[PBE+D3(BJ)] Mg6CdZnO8 (space group C2/m) (remark: doubtful: it includes the strain energy of another functional's geometry): heat of formation = -2.38 eV atom⁻¹
[HSE06@PBE] BaPbZr2O6 (space group Pmm2), (001)-plane biaxial strain: -3%: calculated lowest direct bandgap = 5.158 eV
[PBEsol] MnFePdNi5 (space group Immm), (010)-plane biaxial strain: +2.4%: density of electronic states g(E) within roughly 0.2 eV on either side of the Fermi level = 0.760 states/eV per atom, spin polarisation in the vicinity of the Fermi level = -40.42 %, largest local spin magnetic moment μ_spin = 3.263 μB, strain energy per atom = 15.56 meV atom⁻¹, mean in-plane stress σ_∥ (positive = tensile) = 8.968 GPa
[WC] CoPdGe (space group P4/nmm): magnetic moment = 0.15 μB/atom
[PBEsol] Mo4HgPb (space group C2/m): shortest center-to-vertex distance in the Hg coordination polyhedron = 2.908 Å, longest Hg bond length in the first coordination shell = 3.317 Å
[HSE06@PBE] In2Ga3AlN6 (space group Cm), (100) in-plane biaxial strain of +2.4%, no out-of-plane cell relaxation: calculated lowest direct bandgap = 1.800 eV
[PBE] NaCuH2S2 (space group C2): harmonic average of the effective mass of holes over crystal directions = 2.103 m₀
[vdW-DF-cx] HfSSe (space group P-6m2) (remark: doubtful: it includes the strain energy of another functional's geometry): heat of formation = -1.33 eV atom⁻¹